DFT results

The (11-20) surface of YGa3Al2 (space group P-3m1) (11.3 Å film) was studied in DFT-HSE06 (remark: doubtful: it includes the strain energy of another functional's geometry), where its surface formation energy equals 1.04 J/m².
Within MACE-MPA-0 (machine-learned potential), the tetragonal Ta2WSi2 (100) surface (space group P4/mbm) (thickness t = 13.1 Å) is found to have a surface formation energy of 2.61 J/m².